compound & case & method & closest calcium–selenium distance, charge state 0 [Å] & Ca off-site displacement, q = 0 [Å] \\
\hline
alpha-GeSe & Ca_Ge defect & r²SCAN+rVV10 & 2.89 & 0.51 \\